Q: What does r2SCAN give for MnFePd3Ni3 [Pmmm] (+1.6% uniaxial strain along [010])?
A: The a-axis lattice constant is 3.663 angstrom, the unit-cell parameter b is 3.797 angstrom, the c-axis lattice parameter is 7.451 angstrom, the crystal density is 9.713 g/cm^3, the average nearest-neighbour interatomic distance is 2.553 angstrom and the shortest Mn–neighbor distance in the first coordination shell is 2.638 angstrom.